formula; space group; system; functional; remark; formation energy [eV]
rhombohedral Ca3Sc3ZnS8; R-3m, rhombohedral; neutral Zn on the Sc site (ZnSc), supercell size: 60 atoms, reference: pure elements; LDA; doubtful: it includes the strain energy of another functional's geometry; 3.62